PBEsol gives SrEuTi2O6 (Fm-3m, no. 225) (remark: doubtful: the cell and its end members may not have kept one structure) an E_mix (ref. SrTiO3 and EuTiO3, both Pm-3m) of -3.105 meV/atom.